First-principles data

ThTlCsTe3 in P2_1/m; r2SCAN+rVV10; electric field gradient (EFG) V_zz at thorium nuclei -8.23 ×10²¹ V/m²; electric field gradient asymmetry η at the thorium nucleus 0.75; magnitude of the Th quadrupole coupling constant 619 MHz; highest nuclear quadrupole resonance frequency of thorium 171 MHz
PaCuTlS4 in P2_1/m; r²SCAN; electric field gradient (EFG) V_zz at thallium nuclei -8.48 ×10²¹ V/m²; electric field gradient asymmetry η at the thallium nucleus 0.25; electric field gradient (EFG) V_zz at copper nuclei -4.23 ×10²¹ V/m²; electric field gradient asymmetry η at the copper nucleus 0.80; magnitude of the Cu quadrupole coupling constant 22.5 MHz; highest nuclear quadrupole resonance frequency of copper 12.4 MHz
In2TiHf3C2 in P3m1; r²SCAN; electric field gradient (EFG) V_zz at titanium nuclei 1.76 ×10²¹ V/m²; electric field gradient asymmetry η at the titanium nucleus 0.00; magnitude of the Ti quadrupole coupling constant 10.5 MHz; highest nuclear quadrupole resonance frequency of titanium 2.25 MHz
RuFe2Mn2 in C2/m; r²SCAN; electric field gradient (EFG) V_zz at ruthenium nuclei 3.61 ×10²¹ V/m²; electric field gradient asymmetry η at the ruthenium nucleus 0.43; magnitude of the Ru quadrupole coupling constant 40.2 MHz; highest nuclear quadrupole resonance frequency of ruthenium 11.7 MHz